Computed values

hexagonal NbP (P$\bar{6}$m2, No. 187)
functional: r²SCAN
net magnetization: 0.0 Bohr magnetons per atom

(100) triclinic Ba$_{3}$Ga$_{4}$O$_{9}$ surface (P$\bar{1}$, No. 2)
functional: r²SCAN
valence band maximum below the vacuum level: 4.8 eV

CaV2O6 (C2/m)
functional: r²SCAN
crystallographic density D$_{x}$: 3.10 g/cm3
energy above the convex hull of competing phases: -12 meV atom⁻¹
E$_{coh}$ per atom: 5.98 eV per atom

tetragonal Sr$_{2}$NiWO$_{6}$ (I4/m, No. 87)
functional: r²SCAN
E$_{f}$: -2.6 eV per atom

alpha-CsSb (P212121)
functional: r²SCAN
G-modulus: 5 GPa
Young's modulus of elasticity: 13 GPa

orthorhombic Sc$_{3}$P$_{2}$ (Pnma, No. 62)
functional: r²SCAN
crystallographic density D$_{x}$: 3.46 g/cm3
energy above the convex hull of competing phases: -24 meV atom⁻¹
E$_{coh}$ per atom: 5.20 eV per atom
DOS at the Fermi level: 0.51 per eV per atom

face-centered cubic Sm
functional: r²SCAN
remark: 4f levels left out
computed bandgap: 0.0 eV
experimental value: Sm (α, R-3m): band gap = 0 eV (a metal, no gap)

Ba3Ru2O7 (I4/mmm)
functional: r²SCAN
cell volume per atom: 14 Å³/atom

(10$\bar{1}$) monoclinic SrCa(O$_{2}$)$_{2}$ surface (C2, No. 5)
functional: r²SCAN
valence band maximum below the vacuum level: 4.7 eV

trigonal Pb$_{3}$Mn$_{3}$(TeO$_{6}$)(PO$_{4}$)$_{2}$ (P321, No. 150)
functional: r²SCAN+U
crystallographic density D$_{x}$: 5.91 g/cm3
energy above the convex hull of competing phases: 5 meV atom⁻¹
experimental value: Pb3Mn3(TeO6)(PO4)2 (trigonal): density = 6.029 g/cm³ (X-ray density)

hexagonal Mg$_{2}$Mn$_{3}$O$_{8}$ (P6$_{3}$mc, No. 186)
functional: r²SCAN+U
K$_{0}$: 158 GPa

cubic In$_{3}$GaBi$_{4}$ (P$\bar{4}$3m, No. 215)
functional: r²SCAN+rVV10
net magnetization: 0.0 Bohr magnetons per atom

tetragonal CuGa$_{3}$As$_{2}$Te$_{2}$ (P$\bar{4}$m2, No. 115)
functional: r²SCAN+rVV10
crystallographic density D$_{x}$: 5.71 g/cm3
energy above the convex hull of competing phases: 16 meV atom⁻¹
E$_{coh}$ per atom: 3.41 eV per atom

tetragonal Ca$_{5}$TeS$_{4}$ (I4/mmm, No. 139)
functional: r²SCAN
net magnetization: 0.0 Bohr magnetons per atom

monoclinic K$_{2}$CeMnO$_{4}$ (P2/m, No. 10)
functional: r²SCAN+U
remark: not an altermagnet
spin polarisation of the current along its most favourable direction: 0.00 %
largest altermagnetic band splitting: 0.00 eV
avg. altermagnetic splitting ΔE$_{avg}$: 0.000 eV

tetragonal CoBe$_{3}$ (I4/mmm, No. 139)
functional: r²SCAN
cell volume per atom: 8 Å³/atom

Os2Ge3 (P-4c2)
functional: GW (G0W0@r²SCAN)
computed bandgap: 1.2 eV

ScAlCO (R-3m)
functional: AFQMC on cohesion (with the RPA's size correction)
AFQMC cohesive energy: 6.35 eV per atom
fraction of the cohesive energy due to electron correlation: 31 %

cubic HfW$_{3}$N$_{4}$ (Pm$\bar{3}$m, No. 221)
functional: r²SCAN
cell volume per atom: 10 Å³/atom

ScV2O6 (Cm)
functional: r²SCAN+U
remark: the magnetic order is undecided
net magnetization: 0.1 Bohr magnetons per atom

rhombohedral BaSrNBr (R$\bar{3}$m, No. 166)
functional: r²SCAN+rVV10
computed bandgap: 1.7 eV

BI3 (P63/m)
functional: HSE06
computed smallest direct band-gap energy E$_{g}$,dir: 3.69 eV

tetragonal Cu$_{3}$AsTe$_{4}$ (I$\bar{4}$2m, No. 121)
functional: r²SCAN
E$_{f}$: -0.1 eV per atom

orthorhombic Hf$_{3}$Zr$_{2}$Ni$_{2}$ (Cmmm, No. 65)
functional: r²SCAN
crystallographic density D$_{x}$: 10.35 g/cm3
energy above the convex hull of competing phases: 103 meV atom⁻¹
E$_{coh}$ per atom: 5.88 eV per atom
DOS at the Fermi level: 1.07 per eV per atom

orthorhombic Y$_{12}$MgCo$_{5}$ (Immm, No. 71)
functional: r²SCAN
crystallographic density D$_{x}$: 5.05 g/cm3
energy above the convex hull of competing phases: 7 meV atom⁻¹
E$_{coh}$ per atom: 4.23 eV per atom
DOS at the Fermi level: 0.76 per eV per atom

orthorhombic Ti$_{2}$Co$_{3}$Pt$_{3}$ (Pmmm, No. 47)
functional: r²SCAN
net magnetization: 0.3 Bohr magnetons per atom

Cs7Ni4F15 (P21/c)
functional: r²SCAN+U
maximum atomic magnetic moment μ$_{max}$: 1.73 μ_B
saturation magnetization: 0.00 T
energy change from FM to the most stable non-FM ordering: -16 meV per magnetic atom

tetragonal LiScSn (P4/nmm, No. 129)
functional: r²SCAN
cell volume per atom: 21 Å³/atom

tetragonal GaAlSb$_{2}$ (P$\bar{4}$m2, No. 115)
functional: HSE06
computed bandgap: 1.1 eV

tetragonal MnAl$_{3}$ (I4/mmm, No. 139)
functional: r²SCAN
crystallographic density D$_{x}$: 3.94 g/cm3
energy above the convex hull of competing phases: 2 meV atom⁻¹
E$_{coh}$ per atom: 3.73 eV per atom
DOS at the Fermi level: 0.39 per eV per atom
experimental value: MnAl3 (phase not stated): density = 3.896 g/cm³ (X-ray)

(100) Heusler Co$_{2}$FeSn surface (Fm$\bar{3}$m, No. 225)
functional: r²SCAN
specific surface energy: 1.7 J/m2

triclinic Mn$_{2}$Fe$_{3}$Cr(PO$_{4}$)$_{6}$ (P1, No. 1)
functional: HSE06
cell volume per atom: 12 Å³/atom